Computed values

At the r²SCAN level, the (001) surface of Ta3O8 in Pmma shows a specific surface energy of 0.69 J m⁻². According to r2SCAN+rVV10, the (10-1) surface of Hg8Bi in P-1 has a specific surface energy of 0.50 J m⁻². According to r²SCAN, the (211) surface of Cr3Si-type V3Ni has a specific surface energy of 2.75 J m⁻². According to r²SCAN, the (301) surface of Sr3GeO5 in I4cm (remark: may be polar) has a specific surface energy of 1.06 J m⁻². At the r²SCAN level, the (20-25) surface of Zr2NiAl3 in R-3m shows a specific surface energy of 2.08 J m⁻². According to r²SCAN, the (101) surface of MnFeCo6 in P4/mmm has a specific surface energy of 2.47 J m⁻². At the r²SCAN level, the (100) surface of LiAg3O4 in Cmmm shows a specific surface energy of 0.64 J m⁻². According to r²SCAN, the (100) surface of Ta4FeGa in P4/mcc has a specific surface energy of 2.53 J m⁻². At the r²SCAN level, the (11-1) surface of BeSiSbP in Cc (remark: may be polar) shows a specific surface energy of 1.04 J m⁻². According to r²SCAN, the (10-10) surface of YPt2In in P63/mmc has a specific surface energy of 1.38 J m⁻². At the r²SCAN level, the (011) surface of Na5YO4 in Immm (remark: may be polar) shows a specific surface energy of 0.73 J m⁻². According to r²SCAN, the (110) surface of ZnIn2SnAs4 in I-42m has a specific surface energy of 0.62 J m⁻². At the r2SCAN+U level, the (110) surface of Fe2O2(TeO3) in P21/c shows a specific surface energy of 0.77 J m⁻². According to r2SCAN+rVV10, the (110) surface of Ag2ZnBr2Cl2 in Pmn21 has a specific surface energy of 0.21 J m⁻². According to r2SCAN+U, the (010) surface of barium nickel tetrafluoride in Cmc21 has a specific surface energy of 0.36 J m⁻². According to r2SCAN+rVV10, the (0001) surface of Ho2SnI2 in R-3m has a specific surface energy of 0.11 J m⁻². According to r2SCAN+rVV10, the (11-20) surface of Nb3SeS3 in P63/m has a specific surface energy of 0.96 J m⁻². At the r²SCAN level, the (131) surface of Zr4GaC2 in Cmcm shows a specific surface energy of 2.03 J m⁻². At the r²SCAN level, the (001) surface of Zr5Au3 in P4/mmm shows a specific surface energy of 1.49 J m⁻². According to r²SCAN, the (110) surface of Ta7Mo5 in P4/mmm has a specific surface energy of 2.76 J m⁻². According to r²SCAN, the (201) surface of ScPdGa in Pnma has a specific surface energy of 1.42 J m⁻². At the r²SCAN level, the (10-10) surface of Sc6RuTe2 in P-62m shows a specific surface energy of 0.73 J m⁻². According to r²SCAN, the (001) surface of calcium ferrite (CaFe2O4) has a specific surface energy of 1.30 J m⁻². According to r²SCAN, the (12-32) surface of Ba3Cr2S6 in R-3c has a specific surface energy of 0.61 J m⁻².